First-principles data

With HSEsol, we obtain for Ag8Mg3PdSi4Se16 [P-4m2] a volume of 24.3 Å³ per atom.

Calculations on cubic tribarium tungstate (Ba3WO6) [Fm-3m] with r2SCAN+rVV10 yield a theoretical band gap of 3.14 eV.

Calculations on KLiY2Ge2S6 [P-1] with r2SCAN+rVV10 yield a formation energy of -1.48 eV per atom.

Calculations on hexagonal InIrHo [P-62m] with r2SCAN meta-GGA yield a volume of 20.9 Å³ per atom.

With r2SCAN+rVV10, we obtain for rhombohedral InKO2 [R-3m] a magnetic moment of 0.00 μB per atom.

Calculations on hexagonal Al12Ta [P63/m] with DFT (PBEsol) yield a density of 3.97 g/cm³, an energy above competing phases of 101 meV/atom and a states at Fermi level of 0.62 per eV per atom.

Calculations on the (103) tetragonal Tc2V2Si surface [I4/mmm] with r2SCAN meta-GGA yield a surface energy of 2.96 J/m².

With r2SCAN meta-GGA, we obtain for monoclinic GeTa4Mo4Se15 [Cm] a formation energy of -0.73 eV per atom.

With DD-r2SCANH with spin-orbit coupling, we obtain for AgIn5Hf2(BO3)8 [R-3] an excess of the least direct gap over the band gap by DD-r2SCANH of 0.06 eV.

With the study of a defect (r2SCAN, against HSE06's band edges), we obtain for a H interstitial in orthorhombic TaHf2GaO8 [Imm2] a defect's formation energy in mid-gap, under the growth that favours it of 0.20 eV.

Calculations on cubic PbBaSe2 [Fd-3m] with r2SCAN meta-GGA yield a volume of 33.0 Å³ per atom.

With r2SCAN meta-GGA, we obtain for Sc2Ga4O9 [P-3c1] a shear modulus of 89 GPa and a Young's modulus of 234 GPa.